Computed values

* wurtzite aluminum nitride (P6_3mc, #186), Mg_Al-Mg_Al associate, charge -1, spin 1/2, about Cs symmetry, nucleus: Al with 4 N at 1.85 to 1.90 Å, 2.95 Å from the atom with the most spin: PBEsol on HSE06 geometries quadrupole coupling eQVzz/h of ²⁷Al -3.81 MHz, net spin on the atom (in its Voronoi cell) -0.003 electrons
* θ-Al2O3 (C2/m), N on O's site next to interstitial H, charge +1, spin 1/2, on the O site with 3 Al at a mean 1.79 Å, about C1 symmetry, nucleus: Al with 3 O at 1.72 to 1.85 Å and 1 N at 1.82 Å, 1.82 Å from the atom with the most spin: r2SCAN on HSE06 geometries (remark: this charge is never the stable one) quadrupole coupling eQVzz/h of ²⁷Al 12.9 MHz, net spin on the atom (in its Voronoi cell) 0.003 electrons